DFT results

At the RPBE//r2SCAN+rVV10 level, the reaction C4H7O2* + H2O → nPrCOOH + OH* at a full inhibitor layer of butanoic acid (bound by nPrCOOH → C4H7O2* + ½ H2; 6.3 per nm²) on bare Ru(0001) (1.57 nm² cell) (remark: r2SCAN+rVV10 missed its lab check on layers' densities and losses; the saddle may be that of another motion) shows a transition-state energy relative to the separated reactants of 1.26 eV. According to rev-vdW-DF2//r2SCAN+rVV10, the reaction [C6H6N]* + Ir(MeCp)(chd) → MeCp* + [C6H6N]Ir(chd) (Ir(MeCp)(chd) = (1,3-cyclohexadiene)(methylcyclopentadienyl)iridium) at a full inhibitor layer of aniline (bound by aniline → C6H6N* + ½ H2; 5.4 per nm²), less one molecule per cell, on bare Cu(111) (1.48 nm² cell) (remark: not checked against measurements; an inhibitor lifts off the surface, over an unknown barrier; from a constrained structure, not a true saddle; includes a rearrangement of the surface; the products lie above the transition state; the top may be a constrained point on the way into the layer) has a transition-state energy relative to the separated reactants of 1.85 eV. According to optB88-vdW//r2SCAN+rVV10, the reaction [C6H5N]H* + AlMe2(OiPr) → [C6H5N]AlMe(OiPr)* + CH4 (AlMe2(OiPr) = isopropoxodimethylaluminium) at a full inhibitor layer of aniline (bound by aniline → C6H6N* + ½ H2; 2.7 per nm²) on clean W(110) surface (supercell area of 1.48 nm²) (remark: not checked against measurements) has a transition-state energy relative to the separated reactants of 0.00 eV, an activation barrier relative to the adsorbed state of 1.31 eV, an adsorbed-product state energy with respect to the isolated reactants of -1.50 eV and a reaction energy between isolated reactants and isolated products of -1.25 eV. At the rev-vdW-DF2//r2SCAN+rVV10 level, the reaction GaMe3 → C3H8Ga* + H* (by C-H scission, on the surface's metal atoms; GaMe3 = trimethylgallium) at a full inhibitor layer of aniline (bound by aniline → C6H6N* + ½ H2; 4.5 per nm²) on bare TiN(100) (1.78 nm² cell) (remark: not checked against measurements; from a constrained structure, not a true saddle) shows a transition-state energy relative to the separated reactants of 1.69 eV, an activation barrier relative to the adsorbed state of 2.07 eV and an inhibitor-induced shift in transition-state energy (inhibited minus uninhibited surface, each at its best site) of 1.06 eV. At the r2SCAN+rVV10 level, the reaction O-[C3H9Si]* + HfCl4 → O-HfCl3* + [C3H9Si]Cl at a full inhibitor layer of (dimethylamino)trimethylsilane (bound by SiMe3(NMe2) → SiC3H9* + C2H6N*; 0.7 per nm²) on SiO₂ (amorphous, dried, strained exposed Si, 1.4 free OH/nm²) (supercell area of 1.45 nm²) (remark: not checked against measurements; one patch of a glass that a learned potential made; the slab has a lower form) shows a transition-state energy relative to the separated reactants of 1.22 eV, an activation barrier relative to the adsorbed state of 2.19 eV, an adsorbed-product state energy with respect to the isolated reactants of 0.35 eV and a reaction energy between isolated reactants and isolated products of 0.08 eV. At the HSE06-D3(BJ)//r2SCAN+rVV10 level, the reaction O-H* + Hf(NEtMe)4 → O-Hf(NEtMe)3* + HNEtMe (Hf(NEtMe)4 = tetrakis(ethylmethylamido)hafnium) on amorphous InGaZnO₄ surface bearing 6.9 OH groups per nm² (supercell area of 2.33 nm²) (remark: r2SCAN+rVV10 missed its lab check on barriers; one patch of a glass that a learned potential made; other bonds change too; the slab has a lower form) shows a transition-state energy relative to the separated reactants of -2.45 eV. According to HSE06-D3(BJ)//r2SCAN+rVV10, the reaction HfCl4 → HfCl3* + Cl* at a full inhibitor layer of 1,2-ethanedithiol (bound by ethanedithiol + OH* → C2H5S2* + H2O; 3.3 per nm²), less one molecule per cell, on amorphous HfO₂ surface bearing 6.7 OH groups per nm² (supercell area of 1.19 nm²) (remark: not checked against measurements; one patch of a glass that a learned potential made; the inhibitors move aside, over an unknown barrier; the top may be a constrained point on the way into the layer) has a transition-state energy relative to the separated reactants of -1.09 eV and an inhibitor-induced shift in transition-state energy (inhibited minus uninhibited surface, each at its best site) of 1.28 eV. According to rev-vdW-DF2//r2SCAN+rVV10, the reaction Ru(EtCp)2 → Ru(EtCp)* + EtCp* (Ru(EtCp)2 = bis(ethylcyclopentadienyl)ruthenium) at a full inhibitor layer of (dimethylamino)trimethylsilane (bound by SiMe3(NMe2) → SiC5H14N* + ½ H2; 1.9 per nm²) on clean Ir(111) surface (supercell area of 1.59 nm²) (remark: not checked against measurements; a higher saddle may lie on the way; the inhibitors move aside, over an unknown barrier; the top may be a constrained point on the way into the layer) has a transition-state energy relative to the separated reactants of 1.95 eV and an inhibitor-induced shift in transition-state energy (inhibited minus uninhibited surface, each at its best site) of 3.86 eV. At the rev-vdW-DF2//r2SCAN+rVV10 level, the reaction [C4H9O3P]H* + MoO2Cl2 → [C4H9O3P]MoOCl2(OH)* at a full inhibitor layer of butylphosphonic acid (bound by BuPO3H2 → PC4H10O3* + ½ H2; 5.4 per nm²), less one molecule per cell, on clean Co(0001) surface (supercell area of 1.47 nm²) (remark: not checked against measurements; the top may be a constrained point on the way into the layer) shows a transition-state energy relative to the separated reactants of 0.24 eV. At the rev-vdW-DF2//r2SCAN+rVV10 level, the reaction MoOF3* + H2 → MoHF3(OH)* on hydroxylated monoclinic ZrO2(-111), with 4.5 bridging OH per nm², carrying the product of O-H* + MoOF4 → O-MoOF3* + HF (1.33 nm² cell) (remark: not checked against measurements) shows a transition-state energy relative to the separated reactants of 1.36 eV and an adsorbed-product state energy with respect to the isolated reactants of 0.27 eV. At the r2SCAN+rVV10 level, the reaction MoCl5 → MoCl4* + Cl* at a full inhibitor layer of (dimethylamino)dimethyl(3,3,3-trifluoropropyl)silane (bound by SiMe2(C2H4CF3)(NMe2) + H* → SiC5H10F3* + C2H7N; 1.8 per nm²) on amorphous Al₂O₃ surface bearing 7.2 OH groups per nm² (supercell area of 1.11 nm²) (remark: not checked against measurements; an unconfirmed saddle; one patch of a glass that a learned potential made; other bonds change too; the slab has a lower form) shows a transition-state energy relative to the separated reactants of -0.02 eV, an activation barrier relative to the adsorbed state of 0.83 eV and an inhibitor-induced shift in transition-state energy (inhibited minus uninhibited surface, each at its best site) of 1.74 eV. At the HSE06-D3(BJ)//r2SCAN+rVV10 level, the reaction O-H* + HfCl4 → O-HfCl3* + HCl at a full inhibitor layer of butylphosphonic acid (bound by BuPO3H2 → PC4H10O3* + H*; 2.8 per nm²), less one molecule per cell, on wurtzite-structure (B4) CoO(0001) with 5.7 bridging OH per nm², standing in for the native oxide of cobalt (supercell area of 1.40 nm²) (remark: not checked against measurements; from a constrained structure, not a true saddle) shows a transition-state energy relative to the separated reactants of -1.47 eV, an activation barrier relative to the adsorbed state of 1.80 eV and an inhibitor-induced shift in transition-state energy (inhibited minus uninhibited surface, each at its best site) of 1.23 eV.